{"compound": "O2 on a monolayer of Zn on Ir(111), with oxygen at 1/4 ML", "method": "PET-MAD (a learned potential)", "O2 dissociation activation energy E_a [eV]": 0.00, "dissociative adsorption energy of O2 [eV]": -6.49}
{"compound": "O/Ir(1 ML)/Ru/Ir(111) system subjected to +1% strain", "method": "the mean of r²SCAN and BEEF-vdW", "E_ads(O) at 1/4 ML [eV]": -1.54, "energy of adsorption of additional oxygen from 1/4 up to 1/2 monolayer coverage [eV]": -0.971, "O adsorption energy (θ = 1/2 → 1 ML) [eV]": -0.134, "change in surface work function upon adsorption of 1/4 ML [eV]": 0.09, "perpendicular stretch frequency ν_⊥ of O adatoms at 1/4 ML [cm⁻¹]": 491, "energy change on swapping the surface and subsurface layers under oxygen [eV atom⁻¹]": -0.19}
{"compound": "In impurity occupying Si site 1 in atomic plane 1 of an amorphous Ti0.62(Si,Ge)0.38 contact to Si0.5Ge0.5 (sample 3, neighbouring atoms: 3 Ti, 2 Ge and 1 Si)", "method": "PET-MAD (a learned potential, unrelaxed)", "segregation energy with respect to a bulk site [eV]": -0.256}
{"compound": "substitutional B on Si site 1 (2 Ge and 2 Si neighbors) in layer 1 of the a-Ti0.50(Si,Ge)0.50/Si0.5Ge0.5 interface (sample 13)", "method": "HSE06 with spin–orbit coupling", "segregation energy with respect to a bulk site [eV]": -0.696, "ΔΦ_Bn [eV]": 0.0753}
{"compound": "S for Si in plane 2 (site 1, with 4 Si as neighbours) at a contact of amorphous Ti0.33Si0.67 on Si, sample 1", "method": "r²SCAN (VASP, relaxed)", "segregation energy with respect to a bulk site [eV]": -1.36, "ΔΦ_Bn [eV]": -0.403, "V_doped − V_undoped [Å3]": 1.37}
{"compound": "B-on-Si defect in atomic layer 4 (site 1, next to 4 Si atoms) of the Si/amorphous Ti0.50Si0.50 junction, sample 6", "method": "r²SCAN (VASP, relaxed, k points: 4)", "segregation energy with respect to a bulk site [eV]": -0.679, "ΔΦ_Bn [eV]": 0.696, "V_doped − V_undoped [Å3]": -10.7}
{"compound": "oxygen chemisorbed on a one-atom-thick iridium overlayer on the (111) face of gold", "method": "BEEF-vdW (Quantum ESPRESSO)", "E_ads(O) at 1/4 ML [eV]": -3.08, "energy of adsorption of additional oxygen from 1/4 up to 1/2 monolayer coverage [eV]": -1.96, "O adsorption energy (θ = 1/2 → 1 ML) [eV]": -1.60, "change in surface work function upon adsorption of 1/4 ML [eV]": -0.29, "perpendicular stretch frequency ν_⊥ of O adatoms at 1/4 ML [cm⁻¹]": 284}
{"compound": "oxygen on Ni(111) at +2% strain", "method": "r²SCAN (our DFT code)", "remark": "may be unconverged", "change in surface work function upon adsorption of 1/4 ML [eV]": 0.89}